Calculated properties

silver tetrachlorogallate (AgGaCl4) (C2/m, no. 12) by DFT-LDA -> electron band mass 0.43 m0
ordered In0.5Al0.5N (Pmn2_1, no. 31) by RPBE+D3 -> electron band mass 0.18 m0
YSc2GaN4 (R3m, no. 160) by DFT (PBEsol) -> electron band mass 0.32 m0
h-boron nitride (P6_3/mmc, no. 194), at 4.5 GPa by GFN1-xTB (tight binding) -> electron band mass 0.49 m0